Computed values

1. amorphous Al2O3 with 7.2 F per nm², Si atom (bonded to N and 3 C) of intact adsorbed SiMe3(NMe2), coverage 0.90 per nm²: PBEsol ΔSCF on r²SCAN+rVV10 geometries (remark: its lab check passed, but had no case like this; one small patch, and a learned potential made the glass; the surface is metastable, as it has a lower form; a bond of the surface opens) core-level Si 2p3/2 binding energy (from the vacuum level of the adsorbate-free surface, calibrated to one measured line) 107.27 eV